tetragonal rutile tin dioxide, substitutional Cr on the Sn site, charge +2, spin 1, about C2v symmetry, nucleus: Sn with 6 O at 2.05 to 2.16 Å, 3.73 Å from the atom with the most spin, mean of 4 alike
functional: HSE06 hybrid DFT
remark: the isotropic part lacks core polarization
a<sub>iso</sub>(¹¹⁹Sn): -23.0 MHz
anisotropic ¹¹⁹Sn hyperfine coupling constant b (A∥ = a + 2b): -1.37 MHz